Computed values

ωB97M-V without VV10//ωB97X-D3(BJ) run on gaseous ReO3H, name: hydridotrioxorhenium finished: permanent dipole moment = 1.55 D
ωB97M-V without VV10//ωB97X-D3(BJ) run on gaseous AlF3(thf), name: trifluoro(tetrahydrofuran)aluminium finished: permanent dipole moment = 7.27 D
PBE0-D3(BJ) run on gaseous LaEt3 finished: dipole moment μ = 1.23 D, HOMO eigenvalue = -5.54 eV, calculated energy difference between the LUMO and the HOMO = 4.75 eV, ZPE = 487.4 kJ/mol, S°_298 = 466 J/(mol K), harmonic vibrational frequency of the most intense IR band = 2609 1/cm
ωB97M-V without VV10//ωB97X-D3(BJ) run on gaseous SOI2, name: diiodooxosulfur finished: permanent dipole moment = 1.64 D
ωB97X-D3(BJ) run on gaseous MoBr4 finished: total dipole moment = 0.00 D
scalar-relativistic r2SCAN run on isolated Ni⁰–Mo⁰ atom pair, lowest-energy state found, μ > 0 for Mo(δ+) polarity finished: permanent dipole moment (PDM) at R = 0.25 Å = -0.86 D, permanent dipole moment (PDM) at R = 0.3 Å = -1.03 D, permanent dipole moment (PDM) at R = 0.35 Å = 0.19 D, permanent dipole moment (PDM) at R = 0.4 Å = 0.46 D, permanent dipole moment (PDM) at R = 0.45 Å = 3.47 D, permanent dipole moment (PDM) at R = 0.5 Å = 2.78 D
ωB97M-V without VV10//ωB97X-D3(BJ) run on gaseous B(OH2), name: aquaboron finished: permanent dipole moment = 5.08 D
rev-vdW-DF2 run on gaseous W(iPr-amd)(C5Me5)(NtBu), from the crystal with space group Pnma, 4 formula units per primitive cell finished: permanent dipole moment = 2.50 D, average W–N bond length = 2.031 Å, average W–C bond length = 2.351 Å
scalar-relativistic r2SCAN run on isolated N⁰–Mn⁰ atom pair, lowest-energy state found, μ > 0 for Mn(δ+) polarity finished: permanent dipole moment (PDM) at R = 0.125 Å = -0.67 D, permanent dipole moment (PDM) at R = 0.15 Å = -0.55 D, permanent dipole moment (PDM) at R = 0.2 Å = -2.81 D, permanent dipole moment (PDM) at R = 0.25 Å = -2.23 D, permanent dipole moment (PDM) at R = 0.3 Å = -2.00 D, permanent dipole moment (PDM) at R = 0.35 Å = -2.09 D
ωB97M-V without VV10//ωB97X-D3(BJ) run on gaseous ZrCl3(NC4H8), name: trichloro(pyrrolidino)zirconium finished: permanent dipole moment = 3.96 D
PBE0-D3(BJ) run on gaseous SnH (remark: spin-orbit coupling is treated only roughly) finished: dipole moment μ = 0.51 D, HOMO eigenvalue = -4.98 eV, calculated energy difference between the LUMO and the HOMO = 1.86 eV, ZPE = 10.2 kJ/mol, S°_298 = 213 J/(mol K), harmonic vibrational frequency of the most intense IR band = 1713 1/cm
ωB97M-V without VV10//ωB97X-D3(BJ) run on gaseous PMe2(NCO), name: (isocyanato)dimethylphosphine finished: permanent dipole moment = 3.00 D
scalar-relativistic r2SCAN run on an isolated pair of neutral S and Bi atoms, lowest electronic state found, positive if the Bi end is positive finished: permanent dipole moment (PDM) at R = 0.7 Å = 0.21 D, permanent dipole moment (PDM) at R = 0.8 Å = 1.43 D, permanent dipole moment (PDM) at R = 0.9 Å = 1.40 D, permanent dipole moment (PDM) at R = 1 Å = 0.92 D, permanent dipole moment (PDM) at R = 1.1 Å = 0.37 D, permanent dipole moment (PDM) at R = 1.2 Å = -0.10 D
scalar-relativistic r2SCAN run on an isolated pair of neutral Kr and In atoms, lowest electronic state found, positive if the In end is positive finished: permanent dipole moment (PDM) at R = 3.5 Å = -0.59 D
PBE0-D3(BJ) run on gaseous MnCp(C2H4)(CO)2 finished: dipole moment μ = 2.88 D, HOMO eigenvalue = -6.57 eV, calculated energy difference between the LUMO and the HOMO = 6.24 eV, ZPE = 416.3 kJ/mol, S°_298 = 434 J/(mol K), harmonic vibrational frequency of the most intense IR band = 2040 1/cm
ωB97X-D3(BJ) run on gaseous W(OOSi(OSiH3)3)F5 finished: total dipole moment = 2.94 D
scalar-relativistic r2SCAN run on isolated Cu⁰–Lu⁰ atom pair, lowest-energy state found, μ > 0 for Lu(δ+) polarity finished: permanent dipole moment (PDM) at R = 1.4 Å = 4.26 D, permanent dipole moment (PDM) at R = 1.5 Å = 4.33 D, permanent dipole moment (PDM) at R = 1.6 Å = 2.42 D, permanent dipole moment (PDM) at R = 1.8 Å = 2.52 D, permanent dipole moment (PDM) at R = 2 Å = 0.49 D, permanent dipole moment (PDM) at R = 2.2 Å = 0.67 D
ωB97M-V without VV10//ωB97X-D3(BJ) run on gaseous PH2(CF3), name: (trifluoromethyl)phosphine finished: permanent dipole moment = 1.96 D
scalar-relativistic r2SCAN run on isolated Mg⁰–In⁰ atom pair, lowest-energy state found, μ > 0 for In(δ+) polarity finished: permanent dipole moment (PDM) at R = 0.2 Å = -1.05 D, permanent dipole moment (PDM) at R = 0.25 Å = -1.91 D, permanent dipole moment (PDM) at R = 0.3 Å = 0.50 D, permanent dipole moment (PDM) at R = 0.35 Å = -0.42 D, permanent dipole moment (PDM) at R = 0.4 Å = 0.04 D, permanent dipole moment (PDM) at R = 0.45 Å = 0.43 D
ωB97X-D3(BJ) run on gaseous PtH(SiHCl2)Cl2(CO) (remark: a species has a lower, rearranged form) finished: total dipole moment = 4.38 D
PBE0-D3(BJ) run on gaseous [La(SiH3)3]2 (remark: a species has a lower, rearranged form) finished: dipole moment μ = 0.10 D, HOMO eigenvalue = -5.64 eV, calculated energy difference between the LUMO and the HOMO = 3.52 eV, ZPE = 375.2 kJ/mol, S°_298 = 618 J/(mol K), harmonic vibrational frequency of the most intense IR band = 904 1/cm
PBE0-D3(BJ) run on gaseous GeMe3(NH2) finished: dipole moment μ = 1.03 D, HOMO eigenvalue = -6.87 eV, calculated energy difference between the LUMO and the HOMO = 6.52 eV, ZPE = 355.6 kJ/mol, S°_298 = 394 J/(mol K), harmonic vibrational frequency of the most intense IR band = 839 1/cm
scalar-relativistic r2SCAN run on isolated Cl⁰–Sc⁰ atom pair, lowest-energy state found, μ > 0 for Sc(δ+) polarity finished: permanent dipole moment (PDM) at R = 1.6 Å = 0.86 D, permanent dipole moment (PDM) at R = 1.8 Å = 0.96 D, permanent dipole moment (PDM) at R = 2 Å = 2.60 D
scalar-relativistic r2SCAN run on an isolated pair of neutral Ne and Rb atoms, lowest electronic state found, positive if the Rb end is positive finished: permanent dipole moment (PDM) at R = 3 Å = -1.12 D
ωB97X-D3(BJ) run on gaseous Ta(HCOO)Br4 finished: total dipole moment = 1.59 D
ωB97M-V without VV10//ωB97X-D3(BJ) run on gaseous ZrCp2, name: bis(cyclopentadienyl)zirconium finished: permanent dipole moment = 0.93 D
ωB97M-V without VV10//ωB97X-D3(BJ) run on gaseous CHF2Cl, name: chlorodifluoromethane finished: permanent dipole moment = 1.44 D, isotropic static electronic polarizability = 4.68 Å³
scalar-relativistic r2SCAN run on isolated Na⁰–Ca⁰ atom pair, lowest-energy state found, μ > 0 for Ca(δ+) polarity finished: permanent dipole moment (PDM) at R = 0.4 Å = 0.34 D, permanent dipole moment (PDM) at R = 0.45 Å = 0.16 D, permanent dipole moment (PDM) at R = 0.5 Å = 0.30 D, permanent dipole moment (PDM) at R = 0.6 Å = 0.49 D, permanent dipole moment (PDM) at R = 0.7 Å = 1.09 D, permanent dipole moment (PDM) at R = 0.8 Å = 2.76 D
ωB97M-V without VV10//ωB97X-D3(BJ) run on gaseous TaOCl3, name: trichlorooxotantalum finished: permanent dipole moment = 1.61 D
scalar-relativistic r2SCAN run on isolated Cr⁰–Ge⁰ atom pair, lowest-energy state found, μ > 0 for Ge(δ+) polarity finished: permanent dipole moment (PDM) at R = 1.2 Å = 0.48 D, permanent dipole moment (PDM) at R = 1.3 Å = 0.01 D, permanent dipole moment (PDM) at R = 1.4 Å = -0.47 D, permanent dipole moment (PDM) at R = 1.5 Å = -0.92 D, permanent dipole moment (PDM) at R = 1.6 Å = -1.33 D, permanent dipole moment (PDM) at R = 1.8 Å = -2.05 D
PBE0-D3(BJ) run on gaseous SnH3(vinyl) finished: dipole moment μ = 0.61 D, HOMO eigenvalue = -7.94 eV, calculated energy difference between the LUMO and the HOMO = 7.53 eV, ZPE = 162.1 kJ/mol, S°_298 = 313 J/(mol K), harmonic vibrational frequency of the most intense IR band = 1932 1/cm
rev-vdW-DF2 run on gaseous CuC10H19N2, the monomer of Cu2(C10H19N2)2 (C10H19N2 has SMILES CC(C)(C)N=C1CCC(C)(C)[N-]1), from the crystal with space group P21/c, 2 formula units per primitive cell finished: permanent dipole moment = 0.45 D, lowest harmonic frequency = 43 1/cm